DFT results

[r2SCAN-D4//ωB97X-D3(BJ)] gas-phase dissociative electron attachment e⁻ + IrH(chd) → Ir(chd) + H⁻, chd: 1,3-cyclohexadiene (remark: not checked against measurements): thermochemical threshold energy at 0 K = 3.04 eV